With DFT (PBE), we obtain for GaAlSb2 in R3m (-3% uniaxial strain along [11-20]) a calculated minimum direct energy gap of 0.352 eV.

Calculations on CdSSeZn in P3m1 (pressurized to 6 GPa) with DFT (PBEsol) yield an a-axis lattice constant of 3.881 Å, a c-axis length of 6.596 Å, a density ρ of 5.575 g/cm^3, a mean nearest-neighbor separation of 2.366 Å, a shortest center-to-vertex distance in the Cd coordination polyhedron of 2.435 Å and a largest Cd–ligand distance in the first coordination shell of 2.522 Å.

Calculations on CNTaV in P-6 with DFT (PBEsol) yield a calculated E_gap of 0.00 eV.

Calculations on AlAs2Bi2Ga3 in Pm ((001) in-plane biaxial strain of +1%) with DFT (PBE) yield a density of electronic states g(E) within roughly 0.2 eV on either side of the Fermi level of 0.088 states/eV per atom, an energy relative to the unstrained structure of 1.639 meV per atom and an average in-plane normal stress (+ tensile, − compressive) of 0.974 GPa.

Calculations on CrLi3S4 in P-43m with DFT (PBEsol) yield a mean atomic volume of 25.0 Å³/atom.

With HSE06@PBE, we obtain for a nanosheet of Ge2SSe a calculated E_gap of 2.01 eV.

With GLLB-SC, we obtain for CdZnS2 in P3m1 an electron effective mass m* of 0.19 m_0.

With DFT-LDA, we obtain for S2SeSn2Te in P3m1 a density of electronic states g(E) within roughly 0.2 eV on either side of the Fermi level of 0.228 states/eV per atom, an isotropic shear modulus μ (Hill approximation) of 15.87 GPa, a Young's modulus E in the Hill approximation of 41.86 GPa, a second-order elastic constant C11 of 94.35 GPa, a second-order elastic constant C12 of 44.76 GPa and a second-order elastic constant C13 of 19.48 GPa.